Simulation summary

| formula | system | functional | remark | computed bandgap (counting any defect levels) [eV] |
|---|---|---|---|---|
| tetragonal (P42/nmc) HfO2:Y with Y at a cation-site fraction of 6.25% and compensating V_O at an O-site fraction of 1.56% | +2% biaxial strain relative to the polar phase's (111) plane, lowest-energy orientation for this phase, one Hf30Y2O63 SQS cell | r²SCAN | not checked against measurements; the tetragonal cell is distorted, and is tetragonal only on average | 4.83 |